{"formula": "BaMg2Sb2", "sg": "C2/c", "case": "Te substitutional on Sb, 1-in-16 replacement", "xc": "DFT (LDA)", "remark": "doubtful: it includes the strain energy of another functional's geometry", "ΔE_sub [eV]": 0.11}
{"formula": "CeMnNi4", "sg": "F-43m", "case": "Sm substitutional on Ce, 1-in-4 replacement", "xc": "SevenNet-l3i5 (machine-learned potential)", "ΔE_sub [eV]": 0.36}
{"formula": "SrNbNO2", "sg": "P4mm", "case": "Si substitutional on N, 1-in-8 replacement", "xc": "DFT-PBEsol", "ΔE_sub [eV]": 5.18}
{"formula": "Sr5Pb3F", "sg": "Fmmm", "case": "O substitutional on F, 1-in-4 replacement", "xc": "DFT (r2SCAN)", "ΔE_sub [eV]": 1.15}
{"formula": "Ta2Co3Si", "sg": "P63/mmc", "case": "Sb substitutional on Si, 1-in-6 replacement", "xc": "r2SCAN+SOC", "remark": "doubtful: it includes the strain energy of another functional's geometry", "ΔE_sub [eV]": 2.17}
{"formula": "MgLaZn2In", "sg": "I-4m2", "case": "Ge substitutional on In, 1-in-5 replacement", "xc": "r2SCAN+SOC", "ΔE_sub [eV]": 0.00}
{"formula": "SrV2O6", "sg": "C2/m", "case": "Ag substitutional on Sr, 1-in-6 replacement", "xc": "DFT-PBEsol", "ΔE_sub [eV]": 7.16}
{"formula": "ordered Mg2.5Zn0.5Ag", "sg": "Pbam", "case": "Ni substitutional on Zn, 1-in-4 replacement", "xc": "DFT (r2SCAN)", "ΔE_sub [eV]": 0.02}